First-principles data

Crystal, Space group, Method, Volume [Å³ per atom]
Ti3GeCN, "P-3m1, #164", DFT (r2SCAN), 12
Ce2MgNi2, "P4/mbm, #127", DFT (r2SCAN), 20
La2Rh4AsP3, P-4m2, DFT (r2SCAN), 17
NiPdZn5, "P4/mmm, #123", DFT (r2SCAN), 14
ordered Mg0.5Zn1.5Pd, "C2/m, #12", DFT (r2SCAN), 15
TiMoF6, C2/m, r2SCAN+U, 16
Sr7Ge6, "Pnma, #62", DFT (r2SCAN), 30
BaIn7, "P4/mmm, #123", DFT (r2SCAN), 30
ordered RbMg0.5Cd0.5Cl3, "R-3m, #166", r2SCAN+rVV10, 27
Rh12GaB6, Im-3, DFT (r2SCAN), 11
Ba4Au3Bi, "I4/mmm, #139", DFT (r2SCAN), 34
BaPtBi, "Imma, #74", r2SCAN+rVV10, 31